Calculated properties

GGA-PBEsol predicts that Tc₄MgO₈ (R-3m) has a density of states within about 0.4 eV of the Fermi level of 0.335 states/eV per atom.

LDA predicts that TaMo₂WTe₈ (Pm) has a density of states within about 0.4 eV of the Fermi level of 0.338 states/eV per atom.

GGA-PBEsol gives Ta4Nb4SiCN4 (C222) (-3% biaxial strain in the (001) plane) a density of states within about 0.4 eV of the Fermi level of 0.396 states/eV per atom, an energy relative to the unstrained cell of 37.91 meV/atom and a mean in-plane stress, positive in tension of -16.64 GPa.

GGA-PBEsol gives Zr₂HfN₃ (P6₃/mmc) a density of states within about 0.4 eV of the Fermi level of 0.260 states/eV per atom and an energy relative to the P-6m2 order of -0.156 meV/atom.

WC predicts that tellurium (Te) (C2/m) (remark: doubtful: the k-mesh, or the interpolation on it, may be too coarse) has a density of states within about 0.4 eV of the Fermi level of 0.451 states/eV per atom.

PBE+D3(BJ) predicts that W2MoReS8 (Cm) (-1% biaxial strain in the (100) plane) has a density of states within about 0.4 eV of the Fermi level of 0.226 states/eV per atom, an energy relative to the unstrained cell of 2.816 meV/atom and a mean in-plane stress, positive in tension of -2.476 GPa.

revPBE gives NiFeO₂ (C2/m) (+2% biaxial strain in the (100) plane, other dimensions held) (remark: doubtful) a density of states within about 0.4 eV of the Fermi level of 0.807 states/eV per atom.

r2SCAN+D3(BJ) predicts that W2Sn2S5Te3 (P3m1) (+1% biaxial strain in the (0001) plane) has a density of states within about 0.4 eV of the Fermi level of 0.222 states/eV per atom, an energy relative to the unstrained cell of 2.710 meV/atom and a mean in-plane stress, positive in tension of 1.884 GPa.

r²SCAN gives PdPtFeCr (Pmm2) (+1.12% shear strain between [001] and [010]) a density of states within about 0.4 eV of the Fermi level of 0.726 states/eV per atom and a largest spin moment on one atom of 3.212 μB.

GGA-PBE predicts that Mn₉PtFe₂ (P4/mmm) has a density of states within about 0.4 eV of the Fermi level of 1.409 states/eV per atom.

LDA predicts that NbSSe (P3m1) (remark: doubtful) has a density of states within about 0.4 eV of the Fermi level of 0.692 states/eV per atom.

WC predicts that Ni₉PdFeMn (Amm2) has a density of states within about 0.4 eV of the Fermi level of 1.116 states/eV per atom, a spin polarisation near the Fermi level of -38.59 % and a largest spin moment on one atom of 3.074 μB.